compound  system  functional  remark  Cl 2p3/2 binding energy (referenced to the Fermi level, calibrated to one measured line) [eV]
Ir(111) slab with a p(2×2) array of O adatoms in threefold fcc positions (¼ monolayer)  Cl atom (bonded to Cl) of intact adsorbed Cl2, at a coverage of 0.98/nm²  RPBE ΔSCF on r²SCAN+rVV10 geometries  at best metastable, as a reacted form is lower  196.12